Calculations on Cl bound to the Al vacancy in Ta2AlC in P6_3/mmc (Cl next to 3 Ta) with RPBE on rescaled r²SCAN geometries (remark: not checked against measurements) yield an Eb of interstitial Cl to the vacancy (no ZPE, Eb > 0 for attraction) of 2.46 eV and a Cl–vacancy binding energy (relative to interstitial Cl, positive for attraction, with r2SCAN ZPE correction) of 2.46 eV.
With DFT (r2SCAN), we obtain for Cl trapped at a vacancy of Mo in Mo3Si in Pm-3n (Cl next to 6 Mo and 3 Si) (remark: not checked against measurements) an Eb of interstitial Cl to the vacancy (no ZPE, Eb > 0 for attraction) of 5.83 eV and an E_bind(Cl_i–vacancy) incl. ZPE (attraction positive) of 5.85 eV.